ωB97M(2)//PBE0-D3(BJ) predicts that the gas-phase reaction Zr(OEt)4 + HF → ZrF(OEt)3 + EtOH (remark: not checked against measurements; the reactants first form a complex; the barrier from the reactants' complex may be much higher) has a one-step activation enthalpy at 298 K relative to the separated reactants of -40.1 kJ/mol.
PBE0-D3(BJ)//ωB97X-D3(BJ) predicts that the gas-phase formation of SiH₃I and SiH₂IN(CH₃)₂ from SiH₃N(CH₃)₂ and SiH₂I₂ via ligand exchange (remark: not checked against measurements) has a Δ‡H at 298 K (singlet PES, referenced to separated reactants) of 37.5 kJ/mol.
PBE0-D3(BJ) gives the gas-phase reaction SiMe3(NC4H8) + HF → SiMe2F(NC4H8) + CH4 (NC4H8: pyrrolidino) (remark: not checked against measurements; the barrier from the reactants' complex may be much higher) a one-step activation enthalpy at 298 K relative to the separated reactants of 118.5 kJ/mol and an entropy of activation at 298 K and 1 bar (elementary step, from separated reactants) of -161 J/(mol K).
PBE0-D3(BJ) gives the gas-phase reaction Ga(iPr)Cl2 → GaHCl2 + propene (remark: the same calculation in ωB97M-V missed its lab check) a ΔH‡_298K for a single step of 190.4 kJ/mol and an entropy of activation at 298 K and 1 bar (one step) of -11 J/(mol K).
r2SCAN-D4//PBE0-D3(BJ) predicts that the gas-phase reaction Ru(thd)2(CO)2 + H2 → RuH(thd)(CO)2 + Hthd (thd: 2,2,6,6-tetramethyl-3,5-heptanedionato) (remark: not checked against measurements; oxidative addition wasn't searched) has a one-step activation enthalpy at 298 K relative to the separated reactants of 157.9 kJ/mol.
ωB97M-V//ωB97X-D3(BJ) predicts that the gas-phase ligand exchange SiBr4 + AlCl3 → SiBr3Cl + AlBrCl2 (remark: not checked against measurements) has a Δ‡H at 298 K (singlet PES, referenced to separated reactants) of 58.0 kJ/mol.
r2SCAN-D4//ωB97X-D3(BJ) predicts that the gas-phase formation of Ti(SiH₃)Cl₃ and SiH₃Cl from TiCl₄ and Si₂H₆ by silylation (remark: not checked against measurements) has a Δ‡H at 298 K (singlet PES, referenced to separated reactants) of 168.8 kJ/mol.
ωB97M-V//ωB97X-D3(BJ) gives the gas-phase reaction HN(CH3)2 + cyclo[OSiH2OSiH2] → CH3N(CH3)SiH2OSiH2OH (second reactant: a molecular model of a siloxane ring of two Si; surface modeled: silica) (remark: not checked against measurements) a Δ‡H at 298 K (singlet PES, referenced to separated reactants) of 3.9 kJ/mol.
ωB97M(2)//PBE0-D3(BJ) gives the gas-phase reaction BCl2(NHEt) → BCl2(NH2) + C2H4 (remark: not checked against measurements) a ΔH‡_298K for a single step of 348.7 kJ/mol.
PW6B95-D3(BJ)//ωB97X-D3(BJ) predicts that the gas-phase oxidative addition Rh(C2H4)2(acac) + H2 → RhH2(C2H4)2(acac) (acac: acetylacetonate) (remark: the same calculation in ωB97M-V missed its lab check on activation energies) has a Δ‡H at 298 K (singlet PES, referenced to separated reactants) of 84.9 kJ/mol.
ωB97M-V//ωB97X-D3(BJ) (ωB97X-V for some structures) predicts that the gas-phase reaction MoOF4 + cyclo[OSiH2OSiH2OSiH2OSiH2] → MoO(OSiH2OSiH2OSiH2OSiH2F)F3 (second reactant: a molecular model of a siloxane ring of four Si; surface modeled: silica) (remark: not checked against measurements) has a Δ‡H at 298 K (singlet PES, referenced to separated reactants) of 14.1 kJ/mol.
PW6B95-D3(BJ)//ωB97X-D3(BJ) gives the gas-phase formation of TaHBr₄ and SiHBrCl₂ from TaBr₅ and SiH₂Cl₂ via ligand exchange (remark: not checked against measurements) a Δ‡H at 298 K (singlet PES, referenced to separated reactants) of 53.7 kJ/mol.
ωB97M-V//PBE0-D3(BJ) predicts that the gas-phase reaction CH3CH(CH3)NC(CH3)NC(CH3)CH3 → CH3C(CH3)NC(CH3)NH + CH3CHCH2 (remark: this method missed its lab check on main-group barriers) has an activation enthalpy ΔH‡ at 298 K, one step of 281.5 kJ/mol.
ωB97M-V//ωB97X-D3(BJ) predicts that the gas-phase formation of Pt(C₂H₅)Cl(CO)₂ and Zn(C₂H₅)Cl from PtCl₂(CO)₂ and Zn(C₂H₅)₂ via ligand exchange (remark: not checked against measurements) has a Δ‡H at 298 K (singlet PES, referenced to separated reactants) of 20.7 kJ/mol.
ωB97M(2)//PBE0-D3(BJ) gives the gas-phase reaction Cu(hfac)2 → Cu(hfac)(CF3) + CF3C(O)CHCO (hfac: hexafluoroacetylacetonate) (remark: the same calculation in ωB97M-V missed its lab check on main-group barriers; a bond opens before this saddle, over an unknown barrier) an activation enthalpy ΔH‡ at 298 K, one step of 244.2 kJ/mol.
r2SCAN-D4//ωB97X-D3(BJ) predicts that the gas-phase formation of MoCl₃I and SiH₂ClI from MoCl₄ and SiH₂I₂ via ligand exchange (remark: not checked against measurements) has a Δ‡H at 298 K (triplet PES, referenced to separated reactants) of 58.5 kJ/mol.
CCSD(T)//PBE0-D3(BJ) predicts that the gas-phase reaction Al(CH2CHCH2)(N(CH3)2)2 → AlH(CH2CHCH2)(N(CH3)2) + CH3NCH2 (remark: the same calculation in ωB97M-V missed its lab check on main-group barriers) has an activation enthalpy ΔH‡ at 298 K, one step of 173.2 kJ/mol.
CCSD(T)//PBE0-D3(BJ) gives the gas-phase reaction ZrCp2Cl2 + HF → ZrCp2FCl + HCl (remark: not checked against measurements; the barrier from the reactants' complex may be much higher) a one-step activation enthalpy at 298 K relative to the separated reactants of 18.6 kJ/mol.
r2SCAN-D4//ωB97X-D3(BJ) gives the gas-phase reaction MoOCl4 + C6H5OH → MoO(OC6H5)Cl3 + HCl (second reactant: a molecular model of a phenolic hydroxyl; surface modeled: an oxidised carbon mask, or a resist) (remark: not checked against measurements) a Δ‡H at 298 K (singlet PES, referenced to separated reactants) of -3.3 kJ/mol.
ωB97M-V//PBE0-D3(BJ) gives the gas-phase reaction Sb(OiPr)3 + NH3 → Sb(NH2)(OiPr)2 + iPrOH (remark: not checked against measurements; the barrier from the reactants' complex may be much higher) a one-step activation enthalpy at 298 K relative to the separated reactants of 59.3 kJ/mol, a ΔG‡ (298 K, 1 bar), one step, relative to separated reactants of 106 kJ/mol, a ΔG‡ (500 K, 1 bar), one step, relative to separated reactants of 138 kJ/mol and a ΔG‡ (700 K, 1 bar), one step, relative to separated reactants of 170 kJ/mol.
ωB97M(2)//PBE0-D3(BJ) gives the gas-phase reaction Al(C2H5)2(EtCp) → Al(C2H5)2(CH3) + cyclo[C(CH2)CHCHCHCH] (remark: the same calculation in ωB97M-V missed its lab check on main-group barriers; a bond opens before this saddle, over an unknown barrier) an activation enthalpy ΔH‡ at 298 K, one step of 200.9 kJ/mol.
CCSD(T)//PBE0-D3(BJ) predicts that the gas-phase reaction TiCl3(NEtMe) → TiCl3(NHMe) + C2H4 (remark: not checked against measurements) has a ΔH‡_298K for a single step of 295.5 kJ/mol.
PBE0-D3(BJ) gives the gas-phase reaction HfCp2Me2 + NH3 → HfCpMe2(NH2) + CpH (remark: not checked against measurements; the barrier from the reactants' complex may be much higher) a one-step activation enthalpy at 298 K relative to the separated reactants of 128.4 kJ/mol and an entropy of activation at 298 K and 1 bar (elementary step, from separated reactants) of -140 J/(mol K).
ωB97M-V//ωB97X-D3(BJ) gives the gas-phase formation of MoO₂(SiH₃)Br and HBr from MoO₂Br₂ and SiH₄ by silylation (remark: not checked against measurements) a Δ‡H at 298 K (singlet PES, referenced to separated reactants) of 163.8 kJ/mol.